First-principles data

Crystal & Symmetry & System & Functional & Remark & Result \\
\hline
orthorhombic Ir2Si & Pnma & (1 0 0)-oriented surface, 10.5-Å-thick slab & HSEsol & - & electronic DOS in a window of about ±0.2 eV centered on the Fermi energy 0.406 states/eV per atom \\
orthorhombic Y5InGa2 & Fmmm & Tl atom occupying an In lattice site (TlIn), sublattice concentration 1/4 & HSE06 & - & substitution energy E_sub 0.14 eV \\
orthorhombic perovskite potassium niobium oxide & - & Ge atom occupying a Nb lattice site (GeNb), sublattice concentration 1/8 & r2SCAN+D3(BJ) & - & substitution energy E_sub 6.88 eV \\
tetragonal TaW2Mo3 & P4/mmm & - & HSE06 & - & electronic DOS in a window of about ±0.4 eV centered on the Fermi energy 0.390 states/eV per atom \\
cubic Pd2P & Fm-3m & (3 1 1)-oriented surface, 8.5-Å-thick slab & vdW-DF3-opt2 & - & electronic DOS in a window of about ±0.2 eV centered on the Fermi energy 0.675 states/eV per atom \\
Cu3SbSe4 & I-42m & Mn substituting for Sb, 1 in 4 & r2SCAN & - & lattice parameter along the a axis 5.625 Å; lattice constant c 11.23 Å; average nearest-neighbor distance at the 4-coordinate dopant site 2.462 Å; change in average atomic volume -1.941 % \\
Sn3Ge2S2Se8 & P-3m1 & Bi substituting for S, 1 in 6 & HSE06+D3(BJ) & doubtful: it relaxed to a cell whose proportions differ from the given one's by over 8% & substitution energy E_sub 2.51 eV \\
monoclinic Ca2Rh2Sb & C2/c & (1 0 0)-oriented surface, 19.2-Å-thick slab & PBEsol & - & electronic DOS in a window of about ±0.2 eV centered on the Fermi energy 0.383 states/eV per atom \\